{"compound": "As₄LaSc₃Te₄", "space_group": "Pm", "method": "r²SCAN", "average volume per atom [Å³/atom]": 24.2}